Computed values

## wurtzite gallium mononitride in P6<sub>3</sub>mc, #186, (Cd<sub>Ga</sub>–Zn<sub>Ga</sub>) defect complex, charge -1, spin 1/2, about C1 symmetry, nucleus: Ga with 4 N at 1.92 to 1.96 Å, 3.54 Å from the atom with the most spin
hybrid DFT (HSE06) results
quadrupole coupling eQVzz/h of ⁶⁹Ga: -9.36 MHz
field-gradient asymmetry η: 0.11
net spin on the atom (in its Voronoi cell): -0.003 electrons
net s spin on the atom (in its PAW sphere): -0.001 electrons
net p spin on the atom (in its PAW sphere): -0.002 electrons
net d spin on the atom (in its PAW sphere): 0.001 electrons